| Crystal | Symmetry | Case | Theory | Remark | Ionization potential [eV] | expt. |
|---|---|---|---|---|---|---|
| CdHg2SeTe2 | P3m1 | (11-20) slab, 6.9 Å thick film | PBE | - | 5.16 | - |
| InTe | R3m | 2D sheet, N = 3 layers | PBEsol+D3(BJ) | doubtful | 4.84 | - |
| ZrGeO4 | I41/a | (001) surface, 8.0 Å film | PBE | - | 7.49 | - |
| In3P2As | I-4m2 | (1 0 0) slab, 4.3 Å thick film | HSE03 | - | 5.53 | - |
| ordered Sn0.25Si0.75 | Pmn21 | (1 0 0) slab, H-terminated 6.0 Å slab | PBEsol | - | 4.77 | - |
| YAlO3 | R-3c | (11-20) slab, 5.3 Å thick film | r2SCAN | - | 6.57 | - |
| delta-GaSe | - | 2D sheet, layer number N = 1 | r2SCAN+D3(BJ) | - | 6.14 | GaSe (phase not stated): ionisation energy 5.4 eV |
| 4H-SiC | P63mc | (10-10) slab, H-terminated 10.7 Å slab | PBE0@PBE | - | 5.97 | - |